Calculated properties

compound & space group & method & result \\
\hline
Nb₂TiC₃ & C2/m & DFT (PBEsol) & energy of formation -0.74 eV/atom \\
As₄S₅ & P2₁ & HSE06 hybrid DFT & calculated least direct gap 2.61 eV \\
Ni₅Fe₇ & Cmmm & r2SCAN meta-GGA & net moment 1.99 μB/atom \\
InSbS & C2/m & HSE06, with r2SCAN's spin-orbit correction & calculated band gap in the photodiode 1.35 eV \\
NiCu₂O₃ & Pmmn & r2SCAN meta-GGA & energy of formation -0.86 eV/atom \\
Y3MgAl & Cmcm & DFT (PBEsol) & volume 25.9 Å³/atom \\
InPd₂Te(112̄0) slab & P6̄m2 & r2SCAN meta-GGA & work function 4.72 eV \\
CoZr₅Sb₃ & P6₃/mcm & r2SCAN meta-GGA & bulk modulus 123 GPa \\